Simulation summary

| Formula | Space group | Case | Method | Result |
|---|---|---|---|---|
| AsBaCaF | P4/nmm | - | GLLB-SC | calculated minimum direct band gap 3.478 eV |
| AlNV2 | P63/mmc | (11-20) facet, 4.3 Å film | DFT-r2SCAN | calculated electronic band gap 0.00 eV |